DFT results

With BEEF-vdW, we obtain for triclinic Lu2Ga2B4O11N [P1] a largest spin moment on one atom of 0.564 μB.